| Compound | Space group | Method | net spin moment [μ_B/atom] |
|---|---|---|---|
| Ag3CdCl8 | C2/m | r2SCAN+rVV10 | 0.0 |
| Ca2Fe2O7 | Imma | r2SCAN+U | 0.0 |